Calculated properties

HSE run on defect complex of N_O and H near the interface of amorphous HfO2 on amorphous InGaZn4O7, distance from interface 1 into the amorphous InGaZn4O7: 6.7 Å (remark: one site in one model; includes a wider rearrangement of the stack; an unsure charge correction; its depth differs with its charge; the passivant doesn't stay bonded at the defect; not checked against measurements) finished: binding energy (positive if bound) relative to interstitial H 5.8 Å into the amorphous InGaZn4O7, Fermi level at the VBM of amorphous InGaZn4O7 = 0.72 eV
RPBE//r²SCAN+rVV10 run on bare r-TiO2(110) (r = rutile), ligand transfer O* + COCl2 → O-COCl* + Cl*, which hands Cl to a top Ti atom (originally bonded to 5 O), 1.15 nm² surface cell (remark: not checked against measurements; sensitive to the slab's thickness) finished: initial-state adsorption energy E_ads (negative values indicate binding) = 0.14 eV, reaction energy ΔEr from the isolated reactants to the product = -0.89 eV
r²SCAN with HSE06 band edges run on cubic ordered Ga0.75Al0.25P [No. 215], Mo incorporated on the Al sublattice (Mo_Al), chemically ordered alloy (remark: such peaks were too low in GaN) finished: peak emission energy Eem for electron capture at charge +1 (if radiative) = 1.08 eV
r²SCAN+rVV10 run on wurtzite AlN alloyed with Ca and Ge at 16.7% and 16.7% of the cation sites, respectively, zero stress, single Al32Ca8Ge8N48 SQS, lowest-energy unconstrained switching path found, 48 f.u. reversed finished: volume per cation site at the transition state = 23.29 Å3, transition-state c/a ratio = 1.609, computed band gap Eg (at the transition state) = 2.11 eV
r²SCAN run on BP (F-43m) with Te replacing 1.56% of the P atoms (6.7×10²⁰ cm⁻³), neutral dopants in a periodic supercell, undoped r2SCAN lattice parameters, without SOC (remark: the same calculation in HSE06 missed its lab check) finished: computed change in Eg on adding as many electrons to the undoped host in jellium = -0.005 eV, optical effective mass of the undoped host with the same number of electrons added in a jellium background = 0.376 m0, unscreened plasma energy ħω_p of the undoped host at the same electron density in jellium = 1.57 eV
transition-state theory on r²SCAN+rVV10 run on single In adatom at a close-packed step of Au(100) (remark: this method missed its lab check on barriers) finished: per-path rate constant for adatom hopping on the terrace at 25 °C = 95000 s⁻¹, per-path rate constant for adatom hopping on the terrace at 100 °C = 3e+06 s⁻¹, per-path rate constant for adatom hopping on the terrace at 250 °C = 1.6e+08 s⁻¹, per-path rate constant for adatom hopping on the terrace at 400 °C = 1.4e+09 s⁻¹
PBEsol ΔSCF on HSE06 geometries run on bilayer of a-HfO2 on top of a-InGaZnO4, O atom (bonded to 2 Zn at 1.87 to 2.12 Å, 1 Ga at 1.90 Å and 1 In at 2.29 Å; 4.5 Å from the defect's centre; 1.4 Å into the amorphous InGaZnO4 from the interface) at an O vacancy (charge +2; 2.4 Å into the amorphous InGaZnO4 from the interface) in a stack (remark: atoms' shifts narrowly missed their lab check; one small model of the interface; includes a wider rearrangement of the stack; atoms move off their sites) finished: O 1s BE shift (reference: mean peak position inside the amorphous InGaZnO4, defect absent) = 0.23 eV, O 1s core-level shift in the initial-state approximation, relative to the average for atoms inside the amorphous InGaZnO4 in the absence of the defect = 0.27 eV, final-state shift ΔEFS(O 1s) vs. the mean line inside a-InGaZnO4 without the defect = -0.04 eV
LAK ΔSCF on r²SCAN geometries run on amorphous In-Ga-Zn oxide (In:Ga:Zn = 2:3:1), Ga atom (neighbours O at 1.77, 1.83, 1.86 and 1.88 Å; nearest metal Ga at 3.03 Å; 2.3 Å from the defect) at interstitial H (charge +1; as a hydroxyl; nearest metals Ga at 2.3 Å, Zn at 2.5 Å, In at 2.6 Å, Ga at 3.0 Å and In at 3.2 Å) (remark: not checked against measurements; a learned potential made the glass; without the cell's charged background, about 0.2 eV higher per unit of positive charge) finished: ΔEB(Ga 2p) with respect to the pristine-film Ga average = 0.07 eV
HSE run on monoclinic hafnium(IV) oxide [No. 14], complex of Sn incorporated on the Hf sublattice and Sn incorporated on the Hf sublattice (Sn_Hf–Sn_Hf), charge -1, spin 1/2, about C1 symmetry, nucleus: O with 2 Hf at 2.02 to 2.10 Å and 1 Sn at 2.09 Å, 2.09 Å from the atom with the most spin (remark: this charge is never the stable one) finished: p-orbital spin population in the atom's PAW sphere = 0.044 electrons
r²SCAN with half a core hole run on amorphous oxide of In and Ga in the atomic ratio 2:1, O atom (neighbours In at 2.08 Å (which has 5 O), In at 2.15 Å (5 O), In at 2.24 Å (6 O)), non-defective cell, melt-quench realization 4, spectrum broadened by 1 eV, photon energies calibrated using the experimental ZnO peak (remark: such values missed their lab check; a learned potential made the glass) finished: photon energy at which the O K-edge absorption cross section first reaches 0.25 Mb = 530.31 eV, center of gravity of the O K-edge absorption from 528 to 548 eV = 537.93 eV, position of the 1st of 4 absorption peaks at the O K edge = 532.0 eV, hν at the 2nd of 4 O K-edge absorption maxima = 536.0 eV, O K-edge XAS peak energy E_peak (3rd of 4) = 537.5 eV, O K-edge XANES peak energy (peak 4 of 4) = 539.5 eV
r²SCAN run on monoclinic indium gallium zinc oxide (InGaZnO4) [No. 10], complex of a H interstitial defect and N incorporated on the O sublattice (H_i–N_O), cation-ordered structure, O site coordinated by 2 Ga + 2 Zn, average distance 2.03 Å, total magnetic moment 1 μB for q = +1 and 0 μB for q = 0, metastable configuration for q = 0 (remark: one charge is never the lowest (negative U); the pair isn't bound at some charges; such energies were too low in their lab check) finished: vertical emission energy for radiative electron capture at charge state +1 = 0.16 eV, vertical optical ionization energy, hole to the valence band, initial charge state +1 = 1.63 eV
LAK on r²SCAN geometries run on amorphous Ga-Zn oxide (Ga:Zn = 1:5), O atom (bonded to 1 Ga and 3 Zn; 3.66 Å from the defect) at interstitial H (charge -1; as a hydroxyl; nearest metals Zn at 2.5 Å, Zn at 2.5 Å, Zn at 2.6 Å, Zn at 2.6 Å and Zn at 2.9 Å) (remark: such values missed their lab check; a learned potential made the glass; it may ionize in a larger cell; metals trap two of the electrons, and in HSE06 such forms are almost never as stable as charge +1; includes a lasting rearrangement of the glass) finished: electric quadrupole coupling constant C_Q of the O-17 nucleus = -2.21 MHz